Q: What does r²SCAN+U give for CdNpTiO6 (P-31c)?
A: The VBM offset between the two spin channels is 0.10 eV and the spin splitting between the conduction band edges is 0.15 eV.